First-principles data

## α-uranium trioxide (P-3m1), neutral interstitial H (H_i), supercell size: 36 atoms
OFR2 results
net magnetic moment of the simulation cell (spin only): 1 μB
highest spin magnetic moment among all atomic sites: 0.182 μB

## Ga4In3AsSb6 (Cm), neutral Ga monovacancy (V_Ga) (site 3 of 4), supercell size: 42 atoms
r²SCAN+rVV10 results
remark: doubtful: the moment doesn't fit the electron count, so bands are partly filled on this k-mesh
net magnetic moment of the simulation cell (spin only): 1.208 μB
highest spin magnetic moment among all atomic sites: 0.137 μB

## Pt4Co5 (I4/mmm)
PBEsol+DMFT results
highest long-lived on-site d-electron moment in the paramagnetic (PM) phase: 1.260 μB
instantaneous d-shell moment (maximum over sites): 1.795 μB
quasiparticle mass enhancement factor m*/m_b: 2.814

## Au2AgK3As2 (C2/m)
r²SCAN results
bulk modulus B: 26 GPa

## ordered Ta0.5Nb0.5Se4 (P422)
GGA-PBEsol results
calculated energy band gap: 0.00 eV

## AlCr4, film, in (110) orientation,, slab thickness ca. 9 Å, Miller indices {310} referred to the underlying cubic lattice
r²SCAN results
density of states within about 0.2 eV of the Fermi energy: 0.641 states/eV per atom

## InGa4NAs4 (Cm), neutral As vacancy (site 4 of 4), 30-atom cell
r²SCAN+D3(BJ) results
remark: doubtful: the moment doesn't fit the electron count, so bands are partly filled on this k-mesh
calculated gap between the highest occupied and lowest unoccupied levels: 0.000 eV

## Co5Fe11 (P4/mmm), neutral Fe monovacancy (V_Fe) (site 1 of 4), supercell size: 32 atoms
r²SCAN results
average outward movement of the atoms coordinating the defect site: -0.081 Å
largest host-atom relaxation distance: 0.081 Å

## IrSr2O3, film, in (100) orientation,, ~7 Å thick, indexed on the ordered crystal's axes
optB88-vdW results
workfunction: 1.52 eV

## SnAg12Sb3 (Fmm2)
GGA-PBEsol results
atomic volume: 18.5 Å³/atom

## potassium manganese fluoride (Pnma), Fe on the Mn site (Fe_Mn), on 1 of 8 sublattice sites
GGA-PBEsol results
remark: not the ground state
ΔE_sub: 1.34 eV

## X1-LSO, S on the O site (S_O) (site 2 of 5), on 1 of 20 sublattice sites
r²SCAN results
ΔE_sub: 3.62 eV

## VZnO3 (P-1)
MS1 results
highest spin magnetic moment among all atomic sites: 1.001 μB

## Ni2Ir7Y3 (C2/m), neutral Y monovacancy (V_Y) (20-fold site), 36-atom cell, chemical potentials of the pure elements
GGA-PBEsol results
ΔE_f: 5.81 eV

## Al2Cu2Ni (R3m), neutral antisite Cu on the Al sublattice (Cu_Al) (next to 6 Al and 6 Cu), 35-atom cell, chemical potentials of the pure elements
GGA-PBEsol results
ΔE_f: -0.23 eV

## Nb3TeCl7 (P-3m1)
LDA results
effective mass of electrons: 3.94 mₑ

## Ti2HfSb, film, in (001) orientation,, film thickness ~8 Å, plane indexed on the ordered lattice, Ta replacing the outermost Ti atoms
r²SCAN results
workfunction: 4.33 eV

## Zr2InGa (P4/mmm)
r²SCAN results
atomic volume: 20.3 Å³/atom

## BiMg8 (I4/mmm), neutral Mg monovacancy (V_Mg) (next to 2 Bi and 10 Mg), supercell size: 72 atoms
SCAN results
remark: doubtful
density of states within about 0.4 eV of the Fermi energy: 0.382 states/eV per atom

## ordered Sn0.5Ge0.25Si0.25 (I-42d)
rev-vdW-DF2 results
remark: doubtful: the gap is so narrow that the bands may be crossed or inverted
calculated energy band gap: 0.04 eV

## VTe3 (P21/m), isolated sheet, 1L nanosheet
HSE06+D3(BJ) results
remark: doubtful: this k-mesh is coarse for a metal
workfunction: 4.77 eV

## HgBa2PSb (P21/m)
TASK results
calculated E_g^dir: 1.018 eV

## Ti2Pt3Zn2 (R-3m), (0001) surface, 13.2 Å film
r²SCAN results
workfunction: 4.50 eV

## ordered Ti2Ge0.5Si0.5(101) (P4/mcc), 7.7 Å thick film
N12 results
remark: doubtful: it includes the strain energy of another functional's geometry
surface energy σ: 2.35 J/m2